Compound  Symmetry  System  Method  Remark  Result
GdAu6Si2 (gadolinium gold silicide)  #123  -  SCAN+rVV10  doubtful: it relaxed to a cell whose proportions differ from the given one's by over 8%  density of states within about 0.2 eV of the Fermi energy 0.329 states/eV per atom; spin polarisation of the electronic states near the Fermi level 3.60 %; maximum spin magnetic moment on a single atom 6.896 Bohr magnetons
CaZnSi  P63/mmc  -0.75% biaxial strain in the (0001) plane  r2SCAN  -  density of states within about 0.2 eV of the Fermi energy 0.221 states/eV per atom; elastic strain energy 1.402 meV atom⁻¹; average of the two in-plane principal stresses (tension taken as positive) -1.298 GPa